Calculations on neutral Vac<sub>Cu</sub> (next to 3 Ca and 6 In) in CaCuIn (space group P31m) (27-atom supercell) with r²SCAN+SOC yield a DOS within ~0.4 eV of E<sub>F</sub> of 0.525 states/eV per atom.
Calculations on a neutral V vacancy (6-fold site) in TaV2 (space group P63/mmc) (36-atom cell) with PBEsol yield a DOS within ~0.4 eV of E<sub>F</sub> of 1.028 states/eV per atom.
With r²SCAN+D3(BJ)-ATM+SOC, we obtain for Cd<sub>In</sub> in Rh<sub>2</sub>PtIn (space group P4/mmm) (1 in every 8 substituted) a DOS within ~0.4 eV of E<sub>F</sub> of 0.840 states/eV per atom.
With HISS, we obtain for Ag<sub>Ni</sub> in RhCo<sub>3</sub>Ni<sub>2</sub>Al<sub>6</sub> (space group Fmmm) (1 in every 4 substituted) a DOS within ~0.4 eV of E<sub>F</sub> of 0.181 states/eV per atom, a spin polarization near the Fermi level of 10.55 %, a cell spin magnetic moment of 8.346 μ_B and a maximum site-projected spin moment of 1.652 μ_B.
With PBEsol, we obtain for Ni<sub>Au</sub> in Y<sub>2</sub>IrAuC (space group P4/mmm) (doped with 25% nickel) a DOS within ~0.4 eV of E<sub>F</sub> of 0.408 states/eV per atom.
Calculations on Ti<sub>3</sub>Nb<sub>2</sub> (space group I4/mmm) with r²SCAN yield a DOS within ~0.4 eV of E<sub>F</sub> of 1.524 states/eV per atom.
Calculations on Sc<sub>4</sub>FeRuPd<sub>2</sub> (space group P4/mmm) with r²SCAN yield a DOS within ~0.4 eV of E<sub>F</sub> of 0.325 states/eV per atom and a ΔE<sub>mix</sub> vs. P4/mmm Sc<sub>2</sub>RuPd and P4/mmm Sc<sub>2</sub>FePd of 5.550 meV atom⁻¹.
With HSE06, we obtain for a neutral Ni vacancy (5-fold site) in YNi3Si3 (space group I4/mmm) (28-atom cell) a DOS within ~0.4 eV of E<sub>F</sub> of 0.310 states/eV per atom.
Calculations on Co<sub>2</sub>ZrSi<sub>2</sub> (space group I4/mmm) with AM05 yield a DOS within ~0.4 eV of E<sub>F</sub> of 0.596 states/eV per atom.
With HSE06, we obtain for a neutral Al vacancy (next to 3 Ni and 3 Pd) in Zr2Pd3NiAl2 (space group P3m1) (32-atom cell) a DOS within ~0.4 eV of E<sub>F</sub> of 0.462 states/eV per atom.
With HSEsol, we obtain for Al<sub>Ge</sub> in BaRh<sub>3</sub>Ge<sub>2</sub> (space group P6/mmm) (1 in every 12 substituted) a DOS within ~0.4 eV of E<sub>F</sub> of 0.279 states/eV per atom.
Calculations on CaPdAu (space group C2/m) with r²SCAN yield a DOS within ~0.4 eV of E<sub>F</sub> of 0.338 states/eV per atom.
With r²SCAN, we obtain for Ta<sub>Nb</sub> in Nb<sub>2</sub>VAu (space group P4/mmm) (doped with 12.5% tantalum) a DOS within ~0.4 eV of E<sub>F</sub> of 0.902 states/eV per atom.
With vdW-DF3-opt2, we obtain for Hf substituting for La in La2Zn4GaAl3 (space group C222) (1 in 6) a DOS within ~0.4 eV of E<sub>F</sub> of 0.294 states/eV per atom.
Calculations on Fe<sub>V</sub> in L12 VPd<sub>3</sub> (1 in every 8 substituted) with mBEEF yield a DOS within ~0.4 eV of E<sub>F</sub> of 0.953 states/eV per atom, a spin polarization near the Fermi level of 49.78 % and a maximum site-projected spin moment of 3.571 μ_B.
Calculations on Cd<sub>In</sub> in Zr<sub>2</sub>InAl (space group I-4m2) (doped with 20% cadmium) with PBEsol yield a DOS within ~0.4 eV of E<sub>F</sub> of 0.681 states/eV per atom.
Calculations on Yb2Ni4SnPb (space group P4/mmm) with PBEsol (remark: doubtful: the average over energy may be far from the value at the Fermi level itself, and can even change the other way) yield a DOS within ~0.4 eV of E<sub>F</sub> of 3.659 states/eV per atom.
Calculations on rock-salt HfC (space group Fm-3m) with PBEsol yield a DOS within ~0.4 eV of E<sub>F</sub> of 0.143 states/eV per atom.
With PBEsol, we obtain for Zn<sub>Al</sub> (next to 6 Al and 6 Mn) in MnAl<sub>2</sub> (space group Cmcm) (1 in every 24 substituted) (remark: not the ground state) a DOS within ~0.4 eV of E<sub>F</sub> of 0.541 states/eV per atom, a spin polarization near the Fermi level of -31.39 %, a cell spin magnetic moment of 20.61 μ_B and a maximum site-projected spin moment of 1.957 μ_B.
With PBEsol, we obtain for Sc2Rh4InAl (space group P4/mmm) a DOS within ~0.4 eV of E<sub>F</sub> of 0.283 states/eV per atom.
With r²SCAN, we obtain for VPd<sub>2</sub>Ag (space group P4/mmm) a DOS within ~0.4 eV of E<sub>F</sub> of 0.829 states/eV per atom.
With PBEsol, we obtain for a neutral vanadium antisite on the Cu site in V<sub>6</sub>RhCu (space group Pm-3) (32-atom supercell) a DOS within ~0.4 eV of E<sub>F</sub> of 1.024 states/eV per atom.
Calculations on Pt<sub>Rh</sub> (next to 12 Ir) in Ir<sub>7</sub>Rh<sub>3</sub> (space group P-1) (1 in every 9 substituted) with EV93 yield a DOS within ~0.4 eV of E<sub>F</sub> of 1.117 states/eV per atom.
Calculations on Hf<sub>2</sub>ZrSeTe<sub>5</sub> (space group P3m1) with LDA yield a DOS within ~0.4 eV of E<sub>F</sub> of 0.290 states/eV per atom.